Simulation summary

- In<sub>3</sub>NiSc<sub>12</sub> (No. 123): r2SCAN occupation n_3d per Sc atom 1.9, barycentre of the filled part of the Sc 3d band referenced to the Fermi energy -1.11 eV, occupation n_3d per Ni atom 8.8, barycentre of the filled part of the Ni 3d band referenced to the Fermi energy -1.77 eV, occupation n_5s per In atom 1.3, barycentre of the filled part of the In 5s band referenced to the Fermi energy -5.83 eV
- AcFeO<sub>6</sub>Sb (No. 163): r2SCAN+U E<sub>f</sub> -2.23 eV/atom